First-principles data

When the W<sub>i</sub> defect in I-WCu<sub>2</sub>S<sub>4</sub> is calculated with r²SCAN+rVV10 with HSE06 band edges, the unpaired electrons (charge +2) is 2, the unpaired electrons (charge 0) is 0.00 and the unpaired electrons (charge -1) is 1.
When Sm substituting for Sc in BaSc2Si3O10 (P21/m, no. 11) (growth conditions most conducive to defect formation) is calculated with r²SCAN with HSE06 band edges, the formation energy with Fermi level in mid gap is 0.20 eV.